DFT results

Q: What does mBEEF give for ordered Cs0.75Rb0.25BrF [Amm2]?
A: The calculated electronic band gap is 3.24 eV.

Task: estimate the hybrid DFT (HSE06) result for the (11-20) face of SrPtSb [P-6m2] (thickness t = 4.5 Å).
Answer: calculated electronic band gap 0.00 eV

Q: What does DFT (PBEsol) give for the (010) face of Au2GeBi2 [P-1] (thickness t = 18.0 Å)?
A: The calculated electronic band gap is 0.00 eV.

Q: What does HSE12s give for RaPbTeO6 [P312]?
A: The calculated electronic band gap is 3.55 eV.

Task: estimate the HSE12s result for the (10-10) face of NaTl2CrCl6 [P-3m1] (thickness t = 11.9 Å).
Answer: calculated electronic band gap 4.18 eV

Task: estimate the hybrid DFT (HSE06) result for SrHfO3 [Cmcm].
Answer: calculated electronic band gap 4.94 eV
Measurements on SrHfO3 (cubic perovskite, Pm-3m) find a band gap of 6.1 eV.

Task: estimate the hybrid DFT (HSE06) result for Sc2ZrCoCu2Al3 [Amm2].
Answer: calculated electronic band gap 0.00 eV

Q: What does MS-B86bl give for the (100) face of IrCu [C2/m] (thickness t = 17.1 Å)?
A: The calculated electronic band gap is 0.00 eV.